r²SCAN run on ZnInON (Pmc21, orthorhombic) (remark: may be too low, without LO-TO splitting) finished: upper limit of the phonon spectrum = 603 cm⁻¹